Computed values

| compound | symmetry | case | theory | result |
|---|---|---|---|---|
| Pb2CdSe3 | P-3m1 | (10-10) surface, 7.3 Å film | HSE12 | calculated E_g (direct) 1.704 eV |
| La3N2S | P-3m1 | (11-20) facet, 9.5 Å slab | r2SCAN+SOC | work function 2.03 eV |